Calculated properties

* ReNa2I6 (R-3), 2D form, number of layers: 1: DFT-LDA largest local magnetic moment (spin contribution) 2.078 Bohr magnetons
* GaScN2 (10-10) (R-3m), 3.6-Å-thick slab: optB88-vdW (remark: doubtful: it includes the strain energy of another functional's geometry) surface energy 1.87 J m-2
* InN (11-20), 7.2-Å-thick slab: GGA-PBE computed bandgap 0.53 eV [experimental value: bulk InN (P63mc): band gap = 0.7 eV (approximate)]
* orthorhombic InS (Pnnm), (001) surface, 7.9 Å film: HSE06@PBE computed bandgap 1.93 eV [experimental value: bulk InS (β, orthorhombic, Pnnm): band gap = 2.07 eV (indirect)]
* In4Sc3Y5N12 (I-4m2): r²SCAN ΔEf -1.29 eV/atom
* Zr3NbHf2C3N3 (P31m): SevenNet-l3i5 (machine-learned potential) Voigt–Reuss–Hill shear modulus 128.8 GPa, VRH Young's modulus 330.8 GPa, maximum zone-centre phonon frequency ω_max of the modelled cell 771.2 cm⁻¹, enthalpy of mixing ΔH_mix from the P3m1 end members HfZrCN and NbZrCN -10.70 meV atom⁻¹
* RuNiAl2 (P4/mmm), (110) surface, 10.5 Å film: GGA-PBEsol E_vac − EF 4.89 eV
* AlGa3P2As2 (R3m), neutral gallium-on-aluminum antisite (GaAl), supercell size: 32 atoms: GGA-PBE mean outward relaxation of the nearest neighbours around the defect 0.007 Å, maximum change in position of a host atom 0.008 Å